Compound; Space group; Case; Method; Remark; Result
Bi₄S₃Te₃; R3m; +1% (0001) biaxial strain; PBE+D3(BJ); doubtful: the gap is so narrow that the bands may be inverted; orientationally averaged effective hole mass (harmonic average) 0.390 m₀
YGaN₂; R3̄m; -; PW91; -; orientationally averaged effective hole mass (harmonic average) 0.695 m₀
Pb₂ZrSnO₆; P4mm; -; mBJ; -; orientationally averaged effective hole mass (harmonic average) 0.845 m₀
SnGeSeTe; R3m; -0.5% (112̄0) biaxial strain; PBE; -; "orientationally averaged effective hole mass (harmonic average) 0.155 m₀; elastic strain energy 0.381 meV atom⁻¹; ⟨σ_∥⟩ (tension positive) -0.354 GPa"
MgHgSe₂; Pm; -; PBEsol; -; orientationally averaged effective hole mass (harmonic average) 0.194 m₀
WMoS₄; P6̄m2; +1% (0001) biaxial strain; PBE; -; orientationally averaged effective hole mass (harmonic average) 0.642 m₀
Pb3ZrHf2O9; P-3m1; -; r²SCAN+rVV10; -; orientationally averaged effective hole mass (harmonic average) 0.505 m₀
KAg₂PS₄; I4̄2m; +1% (100) biaxial strain; PBEsol; -; "orientationally averaged effective hole mass (harmonic average) 0.589 m₀; elastic strain energy 0.548 meV atom⁻¹; ⟨σ_∥⟩ (tension positive) 0.436 GPa"